DFT results

With r2SCAN on HSE06 geometries, we obtain for a nearest-neighbor Na_Sr–Na_Sr pair in tetragonal strontium titanium oxide (I4/mcm, #140) (charge -1, spin 1/2, about C1 symmetry, nucleus: Sr with 12 O at 2.59 to 2.93 Å, 2.79 Å from the atom with the most spin) (remark: this charge is never the stable one; some of the distortion may be the host's own; the isotropic part lacks core polarization) an isotropic ⁸⁷Sr hyperfine coupling constant of 3.42 MHz and a b(⁸⁷Sr) (hyperfine convention A∥ = a + 2b) of -0.10 MHz.